Computed values

- gaseous WI6⁺, doublet, rearranged, cation of: tungsten hexaiodide: ωB97X-D3(BJ) shortest W–I distance 2.516 Å